{"formula": "NaCl-type ErS", "xc": "r2SCAN meta-GGA", "formation energy [eV per atom]": -2.22}